Computed values

A surface Hf atom (bonded to 6 O, and to Cl of the adsorbate; 1.9 Å below the adsorbate-free surface's top heavy atom; one of 2 alike) beside intact adsorbed BCl3 on hydroxylated monoclinic HfO2(-111), with 2.3 terminal OH and 2.3 bridging OH per nm² (coverage 0.76 per nm²) was studied in PBEsol ΔSCF on r2SCAN+rVV10 geometries (remark: its lab check passed, but had no case like this; a bond of the surface opens; less sure for a transition metal in a compound), where its Hf 4f7/2 binding energy shift relative to the substrate peak equals 0.07 eV.